Computed values

- non-crystalline HfO2 carrying 6.7 fluorine atoms per nm² of surface, surface Hf atom (bonded to 5 O and F, and to F of the adsorbate; 3.2 Å below the adsorbate-free surface's top heavy atom) beside reacted HF (split into F (on Hf) and H (on O)), coverage 0.84 × 10¹⁴ cm⁻²: r2SCAN ΔSCF on r2SCAN+rVV10 geometries (remark: its lab check passed, but had no case like this; one small patch, and a learned potential made the glass; the surface is metastable, as it has a lower form; other products may be lower; less sure for a transition metal in a compound) Hf 4f7/2 BE shift from the substrate signal 0.51 eV, Hf 4f7/2 CLS in the initial-state approximation, relative to the substrate peak 0.23 eV, final-state relaxation term in BE(Hf 4f7/2) − BE(substrate Hf 4f7/2) 0.28 eV